Mg4TaNbN6 in C2 / HSE06 / highest zone-center phonon frequency of the computed cell 823.8 cm⁻¹ / mixing energy relative to Mg2TaN3 and Mg2NbN3 in the C2/c structure 0.138 meV/atom